gaseous P4⁻, doublet, anion of: tetraphosphorus
functional: ωB97X-D3(BJ)
lowest P Hirshfeld atomic charge: -0.32 e
most positive phosphorus Hirshfeld atomic charge: -0.18 e
lowest Hirshfeld spin population (N$_α$ − N$_β$) on one P atom: 0.03
highest P Hirshfeld spin population: 0.47

substitutional Fe on the W site with an adjacent H adatom in freestanding single-layer 2H-WSe$_2$
functional: HSE06
remark: the same atoms are lower as another defect; a hybrid suits the metal reservoir poorly; not checked against measurements
formation energy when neutral (from bcc Fe, H2 gas and bcc W): 3.25 eV

aqueous half-reaction [Au(C2O4)(H2O)2]⁺ + 2 e⁻ ⇌ [Au(C2O4)(H2O)]⁻ + H2O, ligand, in any protonation state: oxalate
functional: r2SCAN-D4/SMD//B3LYP-D4 with no outer waters and a literature proton hydration energy
remark: the same calculation in ωB97M-V/SMD missed its lab check; the method's mean absolute error on like measurements is 0.26 V
standard half-cell reduction potential versus SHE: 1.10 V

amorphous Si2N2O with 1.7 NH2, 3.4 OH and 3.4 NH per nm², etch step (*NH)2(*O)SiF + HF(g) + H2O(g) → (*NH)2SiF2 + *OH + H2O(g) (HF breaking the Si-O back bond, with H2O as the proton's relay), at the Si that starts bonded to F at 1.59, O at 1.64, N at 1.69 and N at 1.71 Å, whose 1.64 Å bond breaks, 1.18 nm² cell
functional: HSE06-D3(BJ)//r2SCAN+rVV10
remark: not checked against measurements; one patch of a glass that a learned potential made; one site of one small amorphous model; the surface is metastable, as it has a lower form
energy change on co-adsorbing the two unreacted molecules (negative means bound): -1.13 eV